DFT results

FeCoNi3 (space group R3m) | DFT-LDA | magnetic moment per atom 1.16 μB/atom